Simulation summary

Compound & Space group & Functional & Remark & Result \\
\hline
cubic Rb$_3$Ga$_6$Ge$_7$As$_4$ & No. 216 & r²SCAN+rVV10 & - & formation energy -0.26 eV per atom \\
KBa2VO5 & I4/mcm & r2SCAN & - & magnetic moment 0.00 μB per atom \\
monoclinic Ga$_{16}$AlSn$_7$O$_{39}$F & No. 6 & r²SCANh & - & calculated band gap 3.89 eV \\
monoclinic HfSiPO$_2$N$_3$ & No. 14 & r2SCAN & - & formation energy -1.85 eV per atom \\
monoclinic AgPS$_3$ & No. 12 & an optimally tuned hybrid with spin-orbit coupling & - & calculated band gap 2.74 eV \\
orthorhombic Sc$_2$WN$_4$ & No. 62 & HSEsol & - & calculated least direct gap 3.13 eV; calculated band gap with spin-orbit coupling 3.09 eV; density 6.15 g/cm³; energy above competing phases 60 meV/atom \\
orthorhombic ScSi & No. 63 & r2SCAN & another defect is cheaper & energy of the cheapest swap of two unlike atoms 4.66 eV \\
orthorhombic Mg$_2$Zn$_{16}$P$_6$Se$_9$ & No. 22 & r²SCAN+rVV10 & - & bulk modulus 70 GPa \\
orthorhombic Ti$_3$WSiB$_7$ & No. 63 & PBEsol & - & shear modulus 242 GPa; Young's modulus 560 GPa \\
NaMgScGe2Se6 & P312 & r²SCAN+rVV10 & - & shear modulus 19 GPa; Young's modulus 46 GPa \\
MgAl4B2O10 & P21/c & r2SCAN & - & formation energy -3.09 eV per atom \\
monoclinic NaScHf$_2$S$_6$ & No. 12 & HSE06 & - & calculated band gap 2.33 eV \\